Calculated properties

compound & symmetry & functional & result & lab value \\
\hline
NaH & P6$_3$/mmc & rev-vdW-DF2 & volumetric mass density 1.21 g/cm3 & NaH (rock salt, Fm-3m): density = 1.36 g/cm³ (X-ray density) \\
BiLiRbCsO$_4$ & Cmc2$_1$ & r²SCAN & formation energy per atom -1.4 eV atom⁻¹ & - \\
In$_3$AsSe$_3$ & P6$_3$mc & r2SCAN+rVV10 & mean atomic volume 29 Å^3/atom & - \\
Pb2GaF7 & Fm-3m & r²SCAN & mean atomic volume 15 Å^3/atom & - \\
Cd$_2$AgIr$_3$Sc$_2$ & P4/mmm & r²SCAN & magnetic moment 0.0 μB per atom & - \\
SnHf$_2$N MAX phase & P6$_3$/mmc & r²SCAN & magnetic moment 0.0 μB per atom & - \\
BeLiKF$_4$ & R3 & HSE06 & calculated E$_{gap}$ 9.2 eV & - \\
RaS & Cmcm & a calculation of masses (PBEsol's bands fitted to HSE06's, without spin-orbit coupling) & assured HSE06 electron DOS effective mass 0.51 m_e & - \\